DFT results

An Al$_{Ge}$ center in LiHo$_3$Ge$_2$O$_8$F$_2$ (C2/c, #15) was studied in r2SCAN with HSE06 band edges, where its unpaired electrons (charge 0) equals 1 and its unpaired electrons (charge -1) equals 0.00.
A V$_{O}$ center in majindeite (Mg$_2$Mo$_3$O$_8$) (Wyck. 6c, x/a = 0.49, y/b = 0.51, z/c = 0.58) was studied in r2SCAN with HSE06 band edges, where its unpaired electrons (charge +2) equals 0.00, its unpaired electrons (charge +1) equals 1, its unpaired electrons (charge 0) equals 0.00 and its unpaired electrons (charge -1) equals 1.
Within r2SCAN with HSE06 band edges, a Eu$_{Y}$ center in alpha-yttrium fluorosulfide is found to have a unpaired electrons (charge 0) of 6 and a unpaired electrons (charge -1) of 7.
F on O's site in ZnAl10O16 (R3m) (site 9b at 0.17 0.83 0.76) was studied in r2SCAN with HSE06 band edges (remark: further charges may be stable), where its unpaired electrons (charge +1) equals 0.00 and its unpaired electrons (charge 0) equals 1.
A C$_{O}$ center in tricalcium tungstate (Ca$_3$WO$_6$) (R-3, #148) (at (0.03, 0.19, 0.4), Wyckoff 18f) was studied in r2SCAN with HSE06 band edges (remark: further charges may be stable), where its unpaired electrons (charge +4) equals 0.00, its unpaired electrons (charge +2) equals 0.00, its unpaired electrons (charge +1) equals 1, its unpaired electrons (charge -1) equals 1 and its unpaired electrons (charge -2) equals 0.00.
A N$_{O}$ center in ordered AgGa$_{0.5}$Al$_{0.5}$O$_2$ (P-3m1, #164) (2d position, fractional coordinates 1/3, 2/3, 0.08) was studied in r2SCAN with HSE06 band edges (remark: further charges may be stable), where its unpaired electrons (charge 0) equals 1 and its unpaired electrons (charge -1) equals 0.00.
An Al$_{Si}$ center in y-yttrium disilicate (Wyckoff 2e, x = 0.15, y = 0.25, z = 0.57) was studied in r2SCAN with HSE06 band edges (remark: further charges may be stable), where its unpaired electrons (charge 0) equals 1 and its unpaired electrons (charge -1) equals 0.00.
A N$_{Ga}$ center in ordered Ga$_{0.25}$Al$_{0.75}$N (Pm, #6) was studied in r2SCAN with HSE06 band edges, where its unpaired electrons (charge +2) equals 0.00, its unpaired electrons (charge +1) equals 1, its unpaired electrons (charge 0) equals 0.00, its unpaired electrons (charge -1) equals 1, its unpaired electrons (charge -2) equals 0.00 and its unpaired electrons (charge -3) equals 1.